V3Ni12Ga (P4/mmm, #123) was studied in r²SCAN, where its net magnetic moment equals 0.0 μB/atom.

Within r²SCAN, Ta6VMo5 (Immm, #71) is found to have a net magnetic moment of 0.0 μB/atom.

Within r2SCAN+U, Cu2(HF)2(HF2)F2 (C2/c) is found to have a net magnetic moment of 0.1 μB/atom.

Within r²SCAN, Sc6Pd2Si (P-62m, #189) is found to have a net magnetic moment of 0.0 μB/atom.

Within r²SCAN, ZrMn2Pt9 (P4/mmm, #123) is found to have a net magnetic moment of 0.8 μB/atom.

Ti5InGa2 (I4/mcm, #140) was studied in r²SCAN, where its net magnetic moment equals 0.0 μB/atom.

Within r2SCAN+U+rVV10, RbCo2RhCl8 (R-3, #148) is found to have a net magnetic moment of 0.5 μB/atom.

Cs3Ce2ThS6 (C2/m, #12) was studied in r2SCAN+rVV10, where its net magnetic moment equals 0.0 μB/atom.

Within r²SCAN, Co2Ge (Pnma, #62) is found to have a net magnetic moment of 0.6 μB/atom.

Within r²SCAN, AuHfF6 (I4/mmm, #139) is found to have a net magnetic moment of 0.1 μB/atom.

Within r²SCAN, Ti2In (Cmcm, #63) is found to have a net magnetic moment of 0.0 μB/atom.

ordered Sr0.5Ca1.5Ni (C2/m, #12) was studied in r2SCAN+rVV10, where its net magnetic moment equals 0.0 μB/atom.

Within r²SCAN, V2CuSn (P4/mmm, #123) is found to have a net magnetic moment of 0.0 μB/atom.

RbEuGeS4 (P2_1, #4) was studied in r2SCAN+rVV10, where its net magnetic moment equals 0.9 μB/atom.

Within r²SCAN, Gd2MgPtO6 (P2_1/c, #14) is found to have a net magnetic moment of 0.0 μB/atom.

Within r²SCAN, ScZr3Zn8 (P3m1, #156) is found to have a net magnetic moment of 0.4 μB/atom.

Nb2FeNi3 (P63/mmc) was studied in r²SCAN, where its net magnetic moment equals 0.7 μB/atom.

Within r²SCAN, MoFe2B4 (Immm, #71) is found to have a net magnetic moment of 0.0 μB/atom.

Within r²SCAN, ScCoIrAl (F-43m, #216) is found to have a net magnetic moment of 0.0 μB/atom.

TiNi (P31m) was studied in r²SCAN, where its net magnetic moment equals 0.2 μB/atom.

Within r²SCAN, Ag4Cu3F10 (I4/mmm) is found to have a net magnetic moment of 0.2 μB/atom.

LiCuUS4 (Imm2, #44) was studied in r²SCAN, where its net magnetic moment equals 0.0 μB/atom.

Within r²SCAN, Ca2MnB10 (Pbam, #55) is found to have a net magnetic moment of 0.0 μB/atom.

Within r2SCAN+U+rVV10, Cs3MnBr7 (P4/mbm, #127) is found to have a net magnetic moment of 0.3 μB/atom.

FrVBr3 (P6_3/mmc, #194) was studied in r2SCAN+U+rVV10, where its net magnetic moment equals 0.0 μB/atom.

Within r2SCAN+rVV10, ZrI2Br (Cmcm, #63) is found to have a net magnetic moment of 0.0 μB/atom.

Rb4N2Cl3 (C2/c, #15) was studied in r2SCAN+rVV10, where its net magnetic moment equals 0.1 μB/atom.

Ca6P2NS (P21/c) was studied in r²SCAN, where its net magnetic moment equals 0.1 μB/atom.

Within r2SCAN+rVV10, Rb3Pu2TiSe6 (C2/m, #12) is found to have a net magnetic moment of 0.9 μB/atom.

Within r²SCAN, K3InPu2O9 (P-3m1, #164) is found to have a net magnetic moment of 0.1 μB/atom.

Within r2SCAN+U, KFeF4 (Cmcm, #63) is found to have a net magnetic moment of 0.0 μB/atom.

Within r²SCAN, La3Zn2Ga (Cmmm, #65) is found to have a net magnetic moment of 0.0 μB/atom.